We ran r²SCAN on Zr5FeSb2 [I4/mcm] and found that its zirconium 4d density of states at the Fermi energy per eV per zirconium atom is 0.98, its iron 3d density of states at the Fermi energy per eV per iron atom is 0.70, its antimony 5s density of states at the Fermi energy per eV per antimony atom is 0.011 and its antimony 5p density of states at the Fermi energy per eV per antimony atom is 0.11.